Calculations on WTaSe2Te2 (space group P-6m2) with LAK yield a density of states within about 0.2 eV of the Fermi energy of 0.609 states/eV per atom. Calculations on an isolated sheet of Sn3ICl5 with RPBE (remark: doubtful) yield an IP of 6.41 eV. With PBEsol+D3, we obtain for cubic perovskite barium germanate (space group Pm-3m) (started as C2/m) (remark: doubtful: it includes the strain energy of another functional's geometry) a total-energy difference E − E_Pm-3m of 0.05 meV per atom. Calculations on HfNb4C5 (space group R-3m) (+1.2% biaxial strain in the (0001) plane) with PBE yield a strain energy of 5.681 meV per atom and a mean in-plane stress σ∥ (positive = tensile) of 6.712 GPa.